DFT results

According to PET-OMat-S (machine-learned potential), a neutral Ga-on-Al antisite (Ga_Al) (next to 1 As and 3 Sb) in GaAl2As2Sb (space group P3m1) (24-site supercell, all Δμ = 0 relative to the elemental phases) has a defect formation enthalpy ΔHf of 0.06 eV. At the PBEsol level, a neutral Si interstitial (Si_i) in SiSn (space group P1) (24-site supercell, μ_Si at the Si-rich limit) shows a defect formation enthalpy ΔHf of 2.10 eV. At the PBEsol level, a neutral Cu-on-Sb antisite (Cu_Sb) in permingeatite (Cu3SbSe4) (32-atom supercell) shows a density of states within about 0.4 eV of the Fermi energy of 0.500 states/eV per atom. According to LDA, a (100)-oriented surface of WMoSi4 (space group C2/m) (3.9 Å slab) (remark: doubtful: it includes the strain energy of another functional's geometry) has a surface energy of 2.67 J m-2. According to PET-OMat-S (machine-learned potential), a (001)-oriented surface of LaIrSi-type BaPtAs (10.2 Å slab) has a surface energy of 0.57 J m-2. According to PBEsol+D3(BJ), a thin film exposing the (11-20) face of Ga2AsSb (approximately 8 Å thick, {110} in cubic notation, with nitrogen replacing the outermost arsenic) has a valence band maximum below the vacuum level of 4.57 eV. According to PBE0@PBE, a nanosheet of carborundum (space group P-6m2) (2-layer-thick film) has a calculated band-gap energy of 3.45 eV. In the lab, bulk SiC (hexagonal, P63mc) shows a band gap of 2.99 eV (indirect). According to PBEsol, Fe2CoNi2 (space group Imm2) has a density of states within about 0.4 eV of the Fermi energy of 0.950 states/eV per atom, a spin polarisation near the Fermi level of -56.58 % and a largest on-site spin moment of 2.640 μB.